Simulation summary

With DFT (r2SCAN), we obtain for orthorhombic SrAlSi5 [Pnma] an atomic volume of 20.4 Å3/atom.
With DFT (r2SCAN), we obtain for tetragonal LiCuTe [I-4c2] an atomic volume of 19.0 Å3/atom.
Calculations on cubic NaLiPdH6 [F-43m] with r2SCAN+rVV10 yield an atomic volume of 9.3 Å3/atom.
With r2SCAN+rVV10, we obtain for orthorhombic LaB [Cmcm] an atomic volume of 22.1 Å3/atom.